Calculations on Ga on Mg's site in zinc-blende MgSe (space group F-43m) with r²SCAN+rVV10, against HSE06's band edges yield a distance of the deepest charge transition level from the closer band edge of 1.22 eV and a gallium donor binding energy of 1.22 eV.